Al3Sc(111)/Ti-terminated TiN(111) coincidence interface with an interstitial O atom, most stable site, one solute atom per 0.87 nm², matched at 1:4 surface cells, rotated by 0°, TiN strained by -3.4% and -3.4%
functional: DFT-r2SCAN
remark: an idealized interface, with no sites tried inside the TiN
nearest Sc neighbor distance of the O solute: 1.90 Å
nearest Ti neighbor distance of the O solute: 1.90 Å
Bader charge on the O solute atom: -1.35 e
Hirshfeld magnetic moment of the O solute: 0.00 μB
V_Voronoi of the O solute: 10.4 Å^3